DFT-r2SCAN gives an In atom (bonded to 6 O; 2.86 Å from the defect) at interstitial H (charge +1; as a hydroxyl; nearest metals Zn at 2.3 Å, Ga at 2.6 Å, Ga at 2.7 Å, In at 2.9 Å and Zn at 2.9 Å) in amorphous oxide with a metal composition of In:Ga:Zn = 1:1:4 (remark: not checked against measurements; a learned potential made the glass; without the cell's charged background, about 0.2 eV higher per unit of positive charge; with the core hole its sign may differ) an initial-state In 1s binding-energy shift (relative to its element's mean in the defect-free film) of -0.46 eV and an initial-state In 1s binding-energy shift (relative to the same atom without the defect) of 0.19 eV.
LAK on r²SCAN geometries predicts that an O atom (bonded to 3 Ga and 1 Zn; 2.90 Å from the defect) at an O vacancy holding two H (charge +2; as one H on metal and a hydroxyl; the missing O was bonded to 3 Ga; nearest metals Ga at 1.9 Å, Ga at 2.0 Å, Ga at 2.1 Å, Zn at 3.0 Å and Ga at 3.1 Å) in amorphous Ga-Zn-O with Ga:Zn = 5:1 (remark: such values missed their lab check; a learned potential made the glass) has a quadrupole coupling C_Q of ¹⁷O of 4.56 MHz.
r²SCAN+rVV10 predicts that a perovskite BaZrO3 supercell of 8 formula units with 1 Zr replaced by In and another 1 by Ta (stress-free P-1 cell, most stable atomic arrangement found) (remark: not checked against measurements; its symmetry isn't settled) has a share of O in the valence band edge of 0.87, a share of In in the valence band edge of 0.10, a share of Zr in the conduction band edge of 0.53, a share of Ta in the conduction band edge of 0.38 and a share of O in the conduction band edge of 0.06.
DFT-PBEsol gives an isolated Bi adatom at the B-type step (triangular microfacet) on Zn(0001) (remark: the adatom is metastable, as it's lower once it enters or rearranges the surface) an energy at the step's foot relative to the terrace of -0.762 eV.
DFT-HSE06 predicts that the Be-Ge pair (Be_Ga–Ge_Ga) in β-gallium sesquioxide (ground-state configuration in each charge state) (remark: the supercell may bias an open shell's anisotropy; not checked against measurements) has a lowest principal value of the elastic dipole (positive if it expands the crystal) (charge +1, Fermi level at the valence band top) of -11.0 eV, a middle principal value of the elastic dipole (positive if it expands the crystal) (charge +1, Fermi level at the valence band top) of -9.7 eV and a highest principal value of the elastic dipole (positive if it expands the crystal) (charge +1, Fermi level at the valence band top) of -5.6 eV.
transition-state theory on RPBE//r²SCAN+rVV10 predicts that the reaction N2H4(g) → NH2* + NH2* (dissociative adsorption; NH2 goes to the N atom and NH2 to the In atom) at two bonded surface atoms (bare In and bare N) on clean InN(10-10) surface (surface supercell of 1.61 nm²) (remark: r2SCAN+rVV10 missed its lab check on barriers; a higher saddle may lie on the way) has a log10 of the rate of crossing the barrier in s⁻¹ (from the gas at 1 Torr, per free site, 550 °C) of -6.8, a log10 of the rate of crossing the barrier in s⁻¹ (from the gas at 1 Torr, per free site, 700 °C) of -5.0, a log10 of the rate constant of crossing the barrier in s⁻¹ (from the adsorbed state, 400 °C) of -4.5, a log10 of the rate constant of crossing the barrier in s⁻¹ (from the adsorbed state, 550 °C) of -0.6 and a log10 of the rate constant of crossing the barrier in s⁻¹ (from the adsorbed state, 700 °C) of 2.0.
DFT-r2SCAN predicts that an O atom (bonded to 3 In and 1 Ga; 3.36 Å from the defect) at interstitial H (charge -1; as a hydroxyl; nearest metals In at 2.4 Å, Ga at 2.5 Å, In at 2.8 Å, In at 2.8 Å and In at 3.2 Å) in amorphous In-Ga-Zn oxide (In:Ga:Zn = 2:1:1) (remark: such values missed their lab check; a learned potential made the glass; it may ionize in a larger cell; metals trap two of the electrons, and in HSE06 such forms are almost never as stable as charge +1; includes a lasting rearrangement of the glass) has a quadrupole coupling C_Q of ¹⁷O of 2.10 MHz and a field-gradient asymmetry η of 0.56.
RPBE on rescaled r²SCAN geometries predicts that S at a vacancy trap on the Si sublattice of rhodium monosilicide (RhSi) (Pnma) (remark: not checked against measurements) has a log10 of the vacancies per host atom needed to trap half of the S (100 °C) of -66.9, a log10 of the vacancies per host atom needed to trap half of the S (400 °C) of -37.5 and a log10 of the vacancies per host atom needed to trap half of the S (800 °C) of -23.8.
PBE0-D3(BJ)/SMD//B3LYP-D4 predicts that the aqueous cleavage of the Si-Ge bond of Si(OH)3-Ge(SiH3)3 (a cluster model of SiGe) by HF (3 further explicit waters, etchant at 1 mol/L, associative path) (remark: this method missed its lab check; the change with temperature is unreliable; ωB97M-V's barriers for Ge and SiGe are far above those from measured etch rates) has a log10 of the Eyring rate per bond in s⁻¹ (80 °C, 1 mol/L of etchant) of 2.9.
DFT-r2SCAN gives a Ga dangling bond (backed by three N) with added OH near the interface of HfO2 on GaN(0001) (0.7 Å inside GaN from interface 1, HfO2/GaN on the (0001) Ga face) (remark: one site in one model; the site was built around H, so may be tight; a lower structure may be missing; the passivant also bonds to other atoms; its depth differs with its charge; not checked against measurements) a binding energy (positive if bound) relative to a free OH radical (charge 0 before and after) of 4.93 eV, a binding energy (positive if bound) relative to a free OH radical (Fermi level at the VBM of GaN) of 2.75 eV, a binding energy (positive if bound) relative to a free OH radical (Fermi level at mid-gap of GaN) of 3.93 eV and a binding energy (positive if bound) relative to a free OH radical (Fermi level at the CBM of GaN) of 4.93 eV.
rev-vdW-DF2//r²SCAN+rVV10 gives the reaction GaMe3 → GaMe2* + Me* (dissociative adsorption) on clean α-quartz SiO2(0001) with its dangling bonds closed by Si-O-Si linkages (simulation cell of area 1.44 nm²) (remark: r2SCAN+rVV10 missed its lab check on barriers; may be largely strain) an activation barrier (from the adsorbed state) of 2.85 eV, a transition-state energy (relative to the separated reactants) of 2.41 eV and an overall barrier (largest rise from any state to a later one) of 2.85 eV.
one-shot HSE06 on r²SCAN+rVV10 orbitals and geometries gives a free-standing ZrO2 slab (parent phase: polar orthorhombic Pca21, orientation: (001), cation layers: 6) (c as the polar axis, (1×2) cell, adsorbates: 2 OH⁻ (positive face) and 2 H⁺ (negative face), defects per 53 Å² cell: 1 Ba_Zr and 1 V_O, dopant site: outermost cation layer at the positive polar face) (remark: the same calculation in r2SCAN+rVV10 missed its lab check; includes a lasting rearrangement of the host) a segregation energy from the film's middle (negative if favorable) of -2.108 eV per Ba.
r²SCAN+rVV10 predicts that initially bare α-Al2O3(1-102), after replacing 6.6 O per nm² by S (cell area 1.22 nm²) (remark: a rebuilt layer, which a real surface needn't reach) has a number of broken back bonds in the cell of 16.
B3LYP-D4/C-PCM predicts that the first intermediate in the aqueous cleavage of the Si-Si bond of SiF3-SiH(SiH3)2 (a cluster model of silicon) by water (3 further explicit waters, in pure water, associative path; at this point: adduct) has a Si-Si distance (bond to the leaving group) of 2.338 Å, a Si-O distance (new bond) of 1.739 Å and an angle between the new bond and the bond to the leaving group of 119 degrees.
one-shot HSE06 on r²SCAN+rVV10 orbitals and geometries predicts that a vacuum-separated HfO2 (101) slab containing 8 cation layers and constructed from the monoclinic structure (space group P21/c) (with 3 adsorbed H2O per face in a 41 Å² surface unit cell) (remark: the same calculation in r2SCAN+rVV10 missed its lab check) has a surface energy (mean of both faces, relative to the crystal and free H2O at 0 K) of 0.0 J/m2 and an energy change from the bare film (per H2O taken up, negative if favorable) of -1.413 eV.
DFT-r2SCAN predicts that an In atom (bonded to 6 O; 2.85 Å from the defect) at interstitial H (charge +1; as a hydroxyl; nearest metals Zn at 2.4 Å, In at 2.5 Å, Zn at 2.5 Å, In at 2.9 Å and Zn at 3.1 Å) in amorphous In-Zn-O with In:Zn = 2:1 (remark: such values missed their lab check, which had only other elements; a learned potential made the glass) has a quadrupole coupling C_Q of ¹¹⁵In of -179 MHz and a field-gradient asymmetry η of 0.45.
binary-encounter-Bethe (BEB) theory on G0W0 levels//ωB97X-D3(BJ) gives gaseous SnMe3(NSi2H6) (name: (disilylamido)trimethyltin) (remark: not checked against measurements) an electron energy at the peak of the ionization cross section of 66 eV.
DFT-r2SCAN gives K dissolved in zirconium boride (ZrB2) (P6/mmm) (rich limits from the elemental reference phases or the onset of spontaneous vacancy formation, neglecting secondary compound phases) (remark: this method missed its lab check; may not be converged with the cell's size; this route is in doubt) an equilibrium activation energy of diffusion by Zr vacancies, from its most stable site (Zr-rich) of 10.54 eV and an equilibrium activation energy of diffusion by Zr vacancies, from its most stable site (B-rich) of 7.34 eV.
r²SCAN ΔSCF on r²SCAN+rVV10 geometries predicts that a surface Ti atom (bonded to 5 O, and to C of the adsorbate; 0.9 Å below the adsorbate-free surface's top heavy atom) beside the adsorbed product of the step ZnEt2 → ZnEt* + Et* on bare (110) surface of rutile TiO2 (surface concentration Γ = 0.87 nm⁻²) (remark: its lab check passed, but had no case like this; the product may have lower forms; less sure for a transition metal in a compound) has an initial-state part of the Ti 2p3/2 shift (relative to the substrate's own line) of -0.64 eV.
DFT-HSE06 gives an O atom (bonded to 4 In at 2.08 to 2.21 Å; 2.0 Å from the defect's centre; 3.8 Å into the amorphous In2O3 from the interface) at an O vacancy (charge +2; 2.6 Å into the amorphous In2O3 from the interface) in a stack of amorphous HfO2 on amorphous In2O3 (remark: one small model of the interface; includes a wider rearrangement of the stack) an intrinsic-atomic-orbital (IAO) charge of O (ground state) of -0.82 e.
RPBE-D3//r²SCAN+rVV10 gives atomic N/InAs(110), clean surface (at an adsorbate coverage of 0.64 per square nanometre) (remark: the same calculation in r2SCAN+rVV10 missed its lab check; a bond of the surface opens) an adsorption energy (negative if bound) of -2.86 eV and an adsorption energy (against half a free N2 molecule) of 2.19 eV.
DD-PBE0 on HSE06 geometries gives the La-N pair (La_Zr–N_O) in zircon-type ZrSiO4 (charge +1, spin 1/2, about C1 symmetry, nucleus: Zr with 8 O at 2.08 to 2.33 Å, 4.25 Å from the atom with the most spin) (remark: a lower, rearranged state exists; the isotropic part is numerically unsure by about 3 MHz; the isotropic part lacks core polarization) an isotropic ⁹¹Zr hyperfine coupling a of -11.2 MHz.
DFT-r2SCAN gives an isolated [100] nanowire with a diameter of 0.93 nm, made of ditungsten nitride (W2N) (I41/amd) (24 atoms per unit cell, composition W16N8, T = 300 K, transport along the wire axis) (remark: not checked against measurements) a ballistic conductance (Fermi level shifted by -0.2 eV) of 4.44 G₀, a ballistic conductance (Fermi level shifted by -0.1 eV) of 3.99 G₀, a ballistic conductance (Fermi level shifted by +0.1 eV) of 4.88 G₀ and a ballistic conductance (Fermi level shifted by +0.2 eV) of 5.33 G₀.
HSE06-D3(BJ)//r²SCAN+rVV10 with a CCSD(T) cluster correction predicts that the etch step (*N)3SiF + HF(g) + H2O(g) → (*N)2SiF2 + *NH + H2O(g) (HF breaking the Si-N back bond, with H2O as the proton's relay) on amorphous Si3N4 slab bearing 4.3 NH2 and 4.3 NH per square nanometer of surface (central Si with r(Si–F) = 1.61 Å and r(Si–N) = 1.74, 1.74, 1.75 Å before reaction, scissile bond 1.74 Å, A_cell = 1.16 nm²) (remark: not checked against measurements; one patch of a glass that a learned potential made; one site of one small amorphous model; the surface is metastable, as it has a lower form) has a co-adsorption energy of both molecules before reaction (negative if bound) of -1.41 eV.